Formula; Symmetry; System; Functional; Remark; E_f [eV]
rhombohedral BaCaGaIr; R3m; point defect Ca_Ba[0], 28-atom cell, from the pure elements; PET-OMAD-S (machine-learned potential); -; -0.23
trigonal Li₂TiF₆ (lithium hexafluorotitanate); P3̄1m; point defect V_Li[0], 27-atom cell, from the pure elements; DFT (LDA); doubtful: it includes the strain energy of another functional's geometry; 7.47
BrRhTe; -; point defect V_Te[0] in a sheet, 36-atom cell, from the pure elements; DFT (r2SCAN); doubtful: it includes the strain energy of another functional's geometry; 3.24
triclinic As₇GaIn₇P; P1; point defect V_In[0] (site 3 of 7), 32-atom cell, from the pure elements; DFT (r2SCAN); -; 3.66
orthorhombic AlPd₄Ti₃; Pmma; point defect Ti_Al[0], 32-atom cell, from the pure elements; SevenNet-l3i5 (machine-learned potential); -; 0.65
monoclinic GaIr₄Y₄; C2/m; point defect V_Y[0] (6-fold site), 27-atom cell, from the pure elements; TM; doubtful: it includes the strain energy of another functional's geometry; 4.42
La2Pt3InGe4; P-4m2; neutral Ge-on-Pt antisite (5-fold site), 30-atom cell, from the pure elements; DFT (r2SCAN); -; 2.12
Y2IrIn; P4/mmm; neutral In vacancy, 32-atom cell, from the pure elements; r²SCAN+SOC; doubtful: it includes the strain energy of another functional's geometry; 1.52
Ba2CuF6; Cmce; neutral Cu vacancy, 36-atom cell, from the pure elements; DFT-PBEsol; -; 2.77
tetragonal AsLa₂Pd₄Sb₃; P4̄m2; point defect Sb_Pd[0] (site 3 of 3), 30-atom cell, from the pure elements; hybrid DFT (HSE06); doubtful: it includes the strain energy of another functional's geometry; 3.34
trigonal SnTe₂ (tin ditelluride); P3̄m1; point defect Te_Sn[0], 27-atom cell, Te-rich; r²SCAN+D3(BJ); doubtful: the cell, or its vacuum, may be too small for this result; 0.14
monoclinic AsMg₂O₇P; Cm; point defect V_O[0] (site 5 of 5), 55-atom cell, from the pure elements; DFT (LDA); doubtful: it includes the strain energy of another functional's geometry; 2.41
monoclinic KRbSe₅; Cm; point defect V_K[0], 28-atom cell, from the pure elements; DFT (LDA); doubtful: it includes the strain energy of another functional's geometry; 3.23
tetragonal Cu₃S₄Ti; I4̄2m; point defect V_Cu[0] (site 2 of 2), 32-atom cell, from the pure elements; PET-OMat-S (machine-learned potential); -; 1.35
rhombohedral AlBa₂Mg₃; R3̄m; point defect Ba_Mg[0], 24-atom cell, from the pure elements; DFT-PBEsol; -; 0.65
monoclinic AsBaO₅Sc; C2/c; point defect V_Sc[0], 32-atom cell, from the pure elements; MACE-MPA-0 (machine-learned potential); -; 11.06